First-principles data

- AlP (aluminum monophosphide) [P42/mnm], ε_[001] = -3%, uniaxial: GFN1-xTB (tight binding) ΔE vs. the undeformed cell 6.847 meV per atom, stress along the uniaxial loading direction (positive for tension) -3.316 GPa
- barium copper oxide (BaCu3O4) [Cmmm], under biaxial strain of +3% in the (010) plane: r²SCAN longest Ba bond length in the first coordination shell 2.866 Å, perpendicular strain ε_⊥ along the (010) normal -1.428 %
- CdHg3ZnS5 [R3m]: r²SCAN lowest ω_opt(Γ) (< 0 if imaginary) 18.31 1/cm
- CdAsS2Br [C2/m]: r2SCAN+D4 (remark: doubtful) relative permittivity ε_r (electronic contribution, averaged over directions) 7.630, n_avg (long-wavelength limit, mean over directions) 2.762
- CuAu2In [P4/mmm]: PBEsol ρ(300 K) 10.3 micro-ohm cm
- magnesium zinc indium oxide (MgZnIn4O8) [F-43m]: PBEsol lowest ω_opt(Γ) (< 0 if imaginary) 78.97 1/cm, relative permittivity ε_r (electronic contribution, averaged over directions) 4.431, average lattice thermal conductivity at 300 K 16.85 W/(m K), isotropic average of the lattice thermal conductivity tensor at 300 K in the absence of isotopic disorder 16.95 W/(m K), n_avg (long-wavelength limit, mean over directions) 2.105, birefringence (n_e − n_o) 0.000
- B19 MoIr [Pmma], under biaxial strain of +1% in the (001) plane: r²SCAN density of states N(E) averaged over approximately E_F ± 0.2 eV 0.659 states/eV per atom, mean carrier speed at the Fermi energy 5.891 10⁵ m/s, ΔE vs. the undeformed cell 6.393 meV per atom, mean in-plane stress (negative in compression) 6.638 GPa
- Zr2TiS2Se4 [P3m1]: r2SCAN+rVV10 E_f -1.56 eV atom⁻¹
- SrGeF6 (strontium hexafluorogermanate) [R-3m]: PBEsol+U harmonic average of the effective mass of holes over crystal directions 2.801 m0, VRH shear modulus G 19.97 GPa, Young's modulus (Voigt–Reuss–Hill average) 54.11 GPa, C11 79.72 GPa, C12 57.45 GPa
- InAsS [P21/m], ε_[100] = +2.4%, uniaxial: r²SCAN lowest ω_opt(Γ) (< 0 if imaginary) 35.88 1/cm
- Mg2Nb2Zr [I4/mmm]: r²SCAN atomic volume 20.2 A^3/atom
- CO2 (carbon dioxide) [C2]: r²SCAN unit-cell edge length a 6.034 Å, b lattice parameter 9.967 Å, c-axis lattice parameter 3.991 Å, crystal density 2.671 g/cm³, ⟨d_NN⟩ 1.382 Å, lattice angle β of the conventional cell 114.3 ° [lab value: CO2 (cubic, Pa-3): density = 1.56 g/cm³ (194 K)]
- CdHg3STe3 [Amm2], under biaxial strain of +1.6% in the (001) plane: r2SCAN+D4 ΔE vs. the undeformed cell 1.756 meV per atom, mean in-plane stress (negative in compression) 0.531 GPa
- BeZnSeTe [R3m], +4.5% [1-100] uniaxial strain, lateral dimensions fixed: PBEsol lowest ω_opt(Γ) (< 0 if imaginary) 61.35 1/cm
- intermetallic W3Rh [Fm-3m]: HSE06 calculated E_gap 0.00 eV
- LiYTe2 [I41/amd]: r²SCAN crystal density 5.023 g/cm³, ⟨d_NN⟩ 3.060 Å, unit-cell edge length a 6.120 Å, c-axis lattice parameter 12.40 Å, average distance from the Te site to its 6 nearest neighbors 3.073 Å
- titanium arsenide (Ti6As) [P-31m]: HSE06 lowest ω_opt(Γ) (< 0 if imaginary) 58.92 1/cm
- Cs3Rb5Te4 [Pm]: PET-OMat-S+D3(BJ) (machine-learned potential) E_f -1.01 eV atom⁻¹
- cesium lithium aluminum chloride (Cs2LiAlCl6) [Fm-3m], under biaxial strain of +2.25% in the (111) plane: PBEsol atomic volume 25.7 A^3/atom
- intermetallic PtAuZn [I4mm]: HSE06 density of states N(E) averaged over approximately E_F ± 0.2 eV 0.221 states/eV per atom, mean carrier speed at the Fermi energy 12.08 10⁵ m/s
- P [P2/m], +0.5% uniaxial strain along [010]: HSE06+D3(BJ) density of states N(E) averaged over approximately E_F ± 0.2 eV 0.004 states/eV per atom, ΔE vs. the undeformed cell 0.247 meV per atom, stress along the uniaxial loading direction (positive for tension) 0.874 GPa
- TaO (tantalum(II) oxide) [R-3m], at the lattice parameters of VO: LDA+SOC lowest ω_opt(Γ) (< 0 if imaginary) 474.1 1/cm
- intermetallic WRuAg2 [Amm2]: HSE06 E_f 0.66 eV atom⁻¹
- potassium yttrium indium chloride (KYIn2Cl6) [R3]: PBEsol (remark: doubtful: two programs disagree under PBEsol) effective mass of electrons 1.73 m0